## Cs2MnW3O12 (space group R-3m)
r2SCAN+U results
size of the spin moment per manganese atom with spin-orbit interaction included: 2.53 μB
total spin moment M_spin with spin–orbit coupling (SOC): 3.00 μB per formula unit

## Ti₂Co₂RhIrAl₂ (space group #115)
r2SCAN results
total DOS at the Fermi energy calculated with SOC: 0.30 per eV per atom
SOC-corrected cohesive energy: 5.54 eV atom⁻¹